With DFT-PBEsol, we obtain for an Al₃AsPSb(010) slab (space group Imm2, #44) (8.2 Å film) an IP of 5.0 eV. Calculations on a (010) film of MgZn3O4 (about 8 Å thick ({110} on the underlying tetragonal axes)) with DFT (LDA) yield an IP of 6.1 eV. With PBE+D3(BJ), we obtain for an atomically thin sheet of ordered W₀.₅Mo₀.₅S₁.₂₅Se₀.₇₅ (space group Cm, #8) (2 layers) (remark: doubtful) an IP of 4.9 eV. With HSE06@PBE, we obtain for the (110) surface of tetragonal SiS2 (space group I-42d) (8.0 Å film) an IP of 7.5 eV.